{"compound": "4H-silicon carbide", "space_group": "P63mc, #186", "system": "Rh substituting for Si, 4H polytype, charge -1, spin 1, on the hexagonal site of Si, about Cs symmetry, nucleus: C with 4 Si at 1.88 to 1.90 Å, 4.76 Å from the atom with the most spin", "method": "HSE06", "remark": "the ground state is unsure", "smallest-magnitude principal value of the ¹³C hyperfine tensor [MHz]": 7.85, "¹³C hyperfine principal value A_2 (intermediate in magnitude) [MHz]": 7.93, "largest-magnitude principal value of the ¹³C hyperfine tensor [MHz]": 10.8, "core-polarization correction to the ¹³C Fermi-contact hyperfine coupling [MHz]": -0.79}
{"compound": "hafnium dioxide", "space_group": "Pca21, #29", "system": "C substituting for O next to a vacant O site, charge +3, spin 1/2, on the O site with 3 Hf at a mean 2.10 Å and the O site with 4 Hf at a mean 2.18 Å, about C1 symmetry, nucleus: C with 1 O at 1.40 Å and 3 Hf at 2.20 to 2.50 Å, part of the defect and with the most spin", "method": "HSE06", "remark": "the electron may be partly the host's own", "smallest-magnitude principal value of the ¹³C hyperfine tensor [MHz]": 1.66, "¹³C hyperfine principal value A_2 (intermediate in magnitude) [MHz]": -5.89, "largest-magnitude principal value of the ¹³C hyperfine tensor [MHz]": 183, "core-polarization correction to the ¹³C Fermi-contact hyperfine coupling [MHz]": -71.8}
{"compound": "C", "space_group": "Fd-3m", "system": "Li on C's site, charge 0, spin 3/2, about C3v symmetry, nucleus: C with 4 C at 1.53 to 1.55 Å, 2.33 Å from the atom with the most spin, mean of 3 alike", "method": "HSE06", "smallest-magnitude principal value of the ¹³C hyperfine tensor [MHz]": 9.09, "¹³C hyperfine principal value A_2 (intermediate in magnitude) [MHz]": 9.19, "largest-magnitude principal value of the ¹³C hyperfine tensor [MHz]": 15.4, "core-polarization correction to the ¹³C Fermi-contact hyperfine coupling [MHz]": -1.93}
{"compound": "baddeleyite (zirconium oxide)", "system": "C substituting for O next to N substituting for O, charge 0, spin 1/2, on the O site with 4 Zr at a mean 2.21 Å and the O site with 3 Zr at a mean 2.09 Å, about C1 symmetry, nucleus: C with 1 N at 1.41 Å and 4 Zr at 2.13 to 2.46 Å, part of the defect, 1.41 Å from the atom with the most spin", "method": "HSE06", "remark": "this charge is never the stable one", "smallest-magnitude principal value of the ¹³C hyperfine tensor [MHz]": -25.1, "¹³C hyperfine principal value A_2 (intermediate in magnitude) [MHz]": -25.6, "largest-magnitude principal value of the ¹³C hyperfine tensor [MHz]": 65.7, "core-polarization correction to the ¹³C Fermi-contact hyperfine coupling [MHz]": -33.9}